We ran rSCAN on a sheet of VSe2 and found that its density of states within about 0.4 eV of the Fermi level is 0.482 states/eV per atom, its spin polarisation near the Fermi level is 68.49 % and its largest spin moment on one atom is 1.261 μB.

We ran rSCAN on a Ni dopant on a Si site in tetragonal ZrCuSiAs (P4/nmm) (x_Ni = 25%) and found that its density of states within about 0.4 eV of the Fermi level is 0.320 states/eV per atom.

We ran PBE+D3(BJ) on hexagonal NbMoSe₂Te₂ (P6̄m2) (remark: doubtful) and found that its density of states within about 0.4 eV of the Fermi level is 0.514 states/eV per atom.

When Ag substituting for Pd in FePd (R-3m) (6.25% Ag) is calculated with DFT (PBE), the density of states within about 0.4 eV of the Fermi level is 0.953 states/eV per atom, the spin polarisation near the Fermi level is -67.09 %, the net spin moment of the cell is 51.08 μB and the largest spin moment on one atom is 2.965 μB.

When La substituting for Ba in HgBa2CuO4 (P4/mmm) (1 in 8) is calculated with DFT (PBEsol), the density of states within about 0.4 eV of the Fermi level is 0.160 states/eV per atom.

When orthorhombic Pb₃C₂Ge (C222₁) is calculated with r2SCAN meta-GGA, the density of states within about 0.4 eV of the Fermi level is 0.140 states/eV per atom.

When the neutral N self-interstitial in rock-salt HfN (supercell size: 32 atoms) is calculated with r2SCAN meta-GGA, the density of states within about 0.4 eV of the Fermi level is 0.277 states/eV per atom.

We ran DFT (PBE) on tetragonal Ge₅Sn (I4̄m2) (remark: doubtful) and found that its density of states within about 0.4 eV of the Fermi level is 0.072 states/eV per atom.